Formula	Symmetry	Theory	Result
Hf2SnSb3	P-4m2, tetragonal	DFT-LDA	electronic DOS in a window of about ±0.4 eV centered on the Fermi energy 0.368 states/eV per atom
Ta4MoW	Cmmm, orthorhombic	r2SCAN+SOC	electronic DOS in a window of about ±0.4 eV centered on the Fermi energy 0.928 states/eV per atom; formation energy referenced to the Cmmm phases of Ta5W and Mo5W -33.11 meV per atom